Computed values

SCAN gives InAl2P2Sb (I-4m2) (at 2 GPa) a volume of 24.2 Å³/atom.
r2SCAN meta-GGA predicts that WTiZrSnS<sub>8</sub> (P-1, #2) has a mean distance from Zr to its 6 nearest neighbours of 2.559 Å.
r2SCAN meta-GGA predicts that VAuAl (P6<sub>3</sub>/mmc, #194) (remark: not the ground state) has a density of states within about 0.2 eV of the Fermi level of 0.445 states/eV per atom, a spin polarisation near the Fermi level of 31.58 % and a largest spin moment on one atom of 2.429 μB.
HSE06 hybrid DFT predicts that silver aluminum disulfide (R-3m, #166) (-2.4% uniaxial deformation along [1-100]) has a lattice constant a of 3.483 Å, a lattice constant c of 21.86 Å, a density of 4.250 g/cm³, a mean distance to the nearest neighbour of 2.368 Å, a shortest distance from S to its first shell of neighbours of 2.365 Å and a longest distance from S to its first shell of neighbours of 2.411 Å. As measured, unstrained AgAlS2 (chalcopyrite, I-42d) has a density of 3.94 g/cm³.
r2SCAN meta-GGA gives Bi2O2Se (I4/mmm) a calculated smallest direct gap of 1.784 eV.
DFT (PBEsol) predicts that cesium calcium chloride (P4/mbm, #127) has a volume of 30.6 Å³/atom.
r2SCAN meta-GGA predicts that WVRh<sub>6</sub> (P-6m2, #187) has a density of 12.87 g/cm³, a mean distance to the nearest neighbour of 2.663 Å, a lattice constant a of 5.427 Å, a lattice constant c of 4.311 Å and a mean distance from the V site to its 12 nearest neighbours of 2.686 Å.
SevenNet-l3i5 (machine-learned potential) gives MgZnSeTe (R3m) (+1.6% biaxial strain in the (0001) plane) a volume of 29.0 Å³/atom.
optPBE-vdW predicts that KAuICl (R3m, #160) (remark: doubtful: it relaxed to a cell whose proportions differ from the given one's by over 8%) has a mean electron mass of 0.54 m_e.
PBEsol+DMFT gives CrSnGe (I4mm, #107) a calculated band gap of 0.00 eV.
DD-r²SCANH predicts that ZnTlAlS<sub>3</sub>Te (P1, #1) has a calculated band gap of 2.02 eV.
PET-MAD-S 1.6 (machine-learned potential) predicts that Ti<sub>3</sub>TaIn<sub>2</sub> (P-3m1, #164) has an elastic constant C44 of 52.86 GPa, a Poisson's ratio (Hill average) of 0.290, a longitudinal speed of sound in a polycrystal of 4.838 km/s, a transverse speed of sound in a polycrystal of 2.630 km/s and an elastic Debye temperature of 331.8 K.
r²SCAN+D3(BJ) gives AsSeBr (P21/m) a lowest optical phonon at the zone centre (negative if imaginary) of 45.02 cm⁻¹.
SevenNet-l3i5 (machine-learned potential) gives CaLaCu (Cmcm, #63) a bulk modulus of 32 GPa.
r2SCAN meta-GGA predicts that ordered Cu<sub>2</sub>Al<sub>0.5</sub>Ga<sub>0.5</sub>S<sub>3</sub> (Cm, #8) has a density of states within about 0.4 eV of the Fermi level of 0.513 states/eV per atom.
HISS gives SrHfAu<sub>2</sub> (P4/mmm, #123) a volume of 23.3 Å³/atom.
DFT (PBEsol) predicts that PtNi<sub>2</sub>Ga<sub>3</sub> (P4/mmm, #123) has a lowest optical phonon at the zone centre (negative if imaginary) of 49.70 cm⁻¹.
DFT-LDA predicts that SrMgCu (P4/nmm, #129) has a density of states within about 0.2 eV of the Fermi level of 0.649 states/eV per atom.
DFT (PBEsol) predicts that PtPd6Au (Fm-3m) has an energy of formation of -0.03 eV/atom.
PET-MAD-S 1.6 (machine-learned potential) predicts that VPt2 (I4/mmm) has a lowest optical phonon at the zone centre (negative if imaginary) of 118.4 cm⁻¹.
r2SCAN meta-GGA gives La2NSeF (C2/m) a volume of 22.1 Å³/atom.
DFT (PBEsol) gives Na<sub>3</sub>VS<sub>3</sub>Se (R3m, #160) a static permittivity of 3.3.
PET-MAD-S 1.6 (machine-learned potential) gives RuCu<sub>2</sub> (P-3m1, #164) (remark: without LO-TO splitting) a top optical phonon of 226 cm-1.
r²SCAN+D3(BJ) gives MgV<sub>2</sub>Cl<sub>6</sub> (C2/m, #12) (remark: not the ground state) a lattice constant a of 13.09 Å, a lattice constant b of 3.618 Å, a lattice constant c of 8.500 Å, a density of 2.885 g/cm³, a mean distance to the nearest neighbour of 2.484 Å and a β of the conventional cell of 104.3 °.
PET-OMat-S+D3(BJ) (machine-learned potential) gives 4H-tin(IV) sulfide (P6<sub>3</sub>mc, #186) ([1-100]–[0001] shear strain: +1.12%) an energy relative to the unstrained cell of 0.072 meV/atom and a shear stress of 0.092 GPa.
MACE-MPA-0 (machine-learned potential) gives ordered Mg<sub>0.25</sub>Cd<sub>0.5</sub>Hg<sub>0.25</sub>Te (P-42m, #111) (at p = 3 GPa) a lowest optical phonon at the zone centre (negative if imaginary) of 11.91 cm⁻¹.
r2SCAN meta-GGA gives Zr<sub>3</sub>GeSn<sub>2</sub> (P3m1, #156) an energy of formation of -0.16 eV/atom.
r2SCAN meta-GGA gives Li2YInSeS3 (Pm) a mean electron mass of 0.42 m_e.
MACE-MPA-0 (machine-learned potential) gives Sc2As (P4/nmm) a shear modulus (Hill average) of 51.03 GPa, a Young's modulus (Hill average) of 127.5 GPa, an elastic constant C11 of 134.0 GPa, an elastic constant C12 of 64.93 GPa, an elastic constant C13 of 45.44 GPa and an elastic constant C33 of 185.8 GPa.
DFT (PBEsol) predicts that ordered ZrHf<sub>0.75</sub>Ti<sub>0.25</sub>Ge (I-42m, #121) has an elastic constant C33 of 281.7 GPa, an elastic constant C44 of 72.81 GPa, a Poisson's ratio (Hill average) of 0.305, a longitudinal speed of sound in a polycrystal of 4.802 km/s, a transverse speed of sound in a polycrystal of 2.544 km/s and an elastic Debye temperature of 317.6 K.
PET-OMAD-S (machine-learned potential) predicts that SrPbHf2O6 (Imm2) has a volume of 13.6 Å³/atom.
DFT-LDA gives Ba<sub>2</sub>CuS<sub>3</sub> (Immm, #71) (remark: without LO-TO splitting) a top optical phonon of 318 cm-1.